DFT results

Q: What does r2SCAN meta-GGA give for LiBiPoI<sub>2</sub> (space group R3m)?
A: The net magnetic moment μ is 0.00 μB/atom.

Task: estimate the r2SCAN+rVV10 result for BeCN2 (space group I-4m2).
Answer: net magnetic moment μ 0.00 μB/atom

Task: estimate the HSE06 hybrid DFT result for Li<sub>2</sub>ZnO<sub>2</sub> (space group I-4).
Answer: net magnetic moment μ 0.00 μB/atom

Q: What does r2SCAN meta-GGA give for Fe<sub>2</sub>AlSi<sub>2</sub> (space group Pcca)?
A: The net magnetic moment μ is 0.00 μB/atom.